Computed values

[GGA-PBEsol] HfZrSn2Se8, 2D sheet (remark: doubtful): work function = 5.83 eV
[HSE] Rh4Cu(10-11) surface [#166], 9.2 Å film: work function = 4.77 eV
[SOGGA] Y3Ag2Al(1 1 0) surface [#123], 5.0 Å film: work function = 3.26 eV
[N12] PdSn [P63/mmc], (10-10) surface, 10.6 Å film: work function = 4.02 eV